A (100) slab of ZnYSbO in P4/nmm (film 4.0 angstroms in thickness) was studied in r2SCAN, where its computed smallest direct gap equals 0.688 eV.
Co substituting for Ni in Ir2Ni in I4/mmm (1 in 9) was studied in PBEsol, where its density of states within about 0.4 eV of the Fermi level equals 1.256 states/eV per atom, its spin polarisation near the Fermi level equals -2.97 %, its net spin moment of the cell equals 2.3 μB and its largest spin moment on one atom equals 1.499 μB.
A two-dimensional (2D) nanosheet of Ni₂NbTe₂Se in P2₁/m (1 monolayer) was studied in PBEsol, where its work function equals 4.60 eV.
Within r²SCAN+rVV10, a neutral Mg vacancy (4-fold site) in Mg6YAg4 in P-6m2 (33-atom cell) is found to have a density of states within about 0.4 eV of the Fermi level of 0.410 states/eV per atom.
Ga₇P₄AsSb₂ in Cm was studied in WC, where its computed widest gap near the Fermi level equals 0.331 eV and its computed gap between filled and empty levels equals 0.331 eV.
Y substituting for Ca in CaCuF5 in C2/c (1 in 4) was studied in r2SCAN (remark: not the ground state; doubtful: two programs disagree under PBEsol), where its substitution energy equals -4.39 eV.
Within r²SCAN+SOC, Na replacing Cd in CdCu₂GeSSe₃ in P1 (1-in-5 replacement) (remark: doubtful: it includes the strain energy of another functional's geometry) is found to have a substitution energy of -0.54 eV.
A (11-20) slab of NiCaSi₂ in P6₃/mmc (film 3.8 angstroms in thickness) was studied in r2SCAN, where its work function equals 3.90 eV.
Within r2SCAN, neutral antisite Cu on the Ag sublattice in Al₃CuAg in I4mm (45-atom cell, μ_i = μ_i(pure element)) is found to have a formation energy of -0.15 eV.
Within mBEEF, Re₄USc in P6₃mc is found to have a density of states within about 0.4 eV of the Fermi level of 1.486 states/eV per atom, a spin polarisation near the Fermi level of 34.17 % and a largest spin moment on one atom of 1.710 μB.
Within PET-OMat-S (machine-learned potential), Cd replacing Ge in Fe₁₃Ge₃ in Pm-3m (1-in-6 replacement) is found to have a substitution energy of 1.89 eV.
Within HSE06, Sc₅CSe₄ in I4/m is found to have a density of states within about 0.4 eV of the Fermi level of 0.388 states/eV per atom.
A (010) slab of Ga₃NiMg₂ in Cmcm (film 8.5 angstroms in thickness) was studied in r2SCAN, where its mean distance to the nearest neighbour equals 2.584 Å, its distance between the film's outermost nuclei equals 7.326 Å and its shortest distance between two atoms equals 2.355 Å.
Within EAM (force field), the (110) surface of AgAl in P4/mmm (10.1 Å film) is found to have a surface energy of 0.98 J/m².
Within vdW-DF2, a (11-20) slab of Ga₄CuNi₂Y in R-3m (film 4.1 angstroms in thickness) is found to have a work function of 4.55 eV.
Within PBEsol, a (010) slab of Al₂Fe₃ in Fdd2 (film 12.3 angstroms in thickness) (remark: doubtful: the cells may differ in a second way, such as a distortion that only some of them made, so their differences needn't come from the stated change) is found to have a net magnetic moment of 1.18 μB per atom.
WMo₂BaSe₃ in P2₁/m was studied in PBEsol, where its density of states within about 0.4 eV of the Fermi level equals 0.466 states/eV per atom and its energy of mixing from BaMo3Se3 and BaW3Se3 in the P63/m structure equals -1.877 meV/atom.
ordered Hf₀.₅Zr₀.₅S₀.₂₅Se₁.₇₅ in P3m1 was studied in PBE0-1/3+SOC, where its computed widest gap near the Fermi level equals 1.984 eV and its computed gap between filled and empty levels equals 1.984 eV.
Within r2SCAN, Si replacing As (next to 2 Al and 2 In) in AlIn₂As₃ in C222₁ (1-in-12 replacement) is found to have a substitution energy of 2.08 eV.
Within optB88-vdW, a (001) slab of CrTi₂CN₂ in Immm (film 13.3 angstroms in thickness) is found to have a work function of 3.34 eV.
Cu₂Si in P-62m was studied in r2SCAN, where its formation energy equals 0.03 eV per atom.
Pd₃MgCa₂Sb₄ in P-4m2 was studied in HSE06, where its density of states within about 0.4 eV of the Fermi level equals 0.294 states/eV per atom.
Within r²SCAN+rVV10, a neutral vacant Co site in NiCoY₂O₆ in R-3 (40-atom cell, μ_i = μ_i(pure element)) (remark: doubtful: it includes the strain energy of another functional's geometry) is found to have a formation energy of 3.61 eV.
Within r2SCAN, a neutral vacant Hf site in TaHfK₂O₆ in Fm-3m (cell size N_atoms = 40) is found to have a mean outward shift of the defect site's first shell of neighbours of 0.076 Å and a largest shift of a host atom of 0.159 Å.
Within BEEF-vdW, a two-dimensional (2D) nanosheet of Sn₃TaSSe₇ in Pm (1 monolayer) is found to have a formation energy of -0.40 eV per atom.
Within HSE06, ZnHgMgTe₃ in Cm is found to have a shortest distance between two atoms of 2.658 Å.
Within r2SCAN, ZnAg₂F₅ in Cc is found to have a density of states within about 0.4 eV of the Fermi level of 0.437 states/eV per atom.
Neutral antisite Nb on the W sublattice in ordered Nb₂W₀.₅Mo₂.₅ in P4/mmm (40-atom cell, μ_i = μ_i(pure element)) was studied in BEEF-vdW (remark: doubtful: it includes the strain energy of another functional's geometry), where its formation energy equals -0.19 eV.
Within r2SCAN, a neutral Pd-on-Ga antisite (site 1 of 3) in Ba2Pt3PdGa4 in C222 (30-atom cell) is found to have a mean outward shift of the defect site's first shell of neighbours of 0.139 Å and a largest shift of a host atom of 0.140 Å.
As measured, bulk In0.5Ga0.5As (alloy, F-43m) has a band gap of 0.81 eV. A (010) slab of ordered In₀.₅Ga₀.₅As in Pmc2₁ (film 21.6 angstroms in thickness) was studied in HSE06, where its computed band gap equals 0.96 eV.
Within PBEsol, a (110) film of MgSbSe2Br (about 11 Å thick (on the ordered crystal's own axes), with I for the outermost Br) is found to have an electron affinity of 4.20 eV.
A neutral vacant Mg site (site 1 of 2) in Ni₂CuMg₅O₈ in P4/mmm (cell size N_atoms = 32) was studied in PBEsol, where its density of states within about 0.4 eV of the Fermi level equals 0.239 states/eV per atom, its net spin moment of the cell equals 0.015 μB and its largest spin moment on one atom equals 0.008 μB.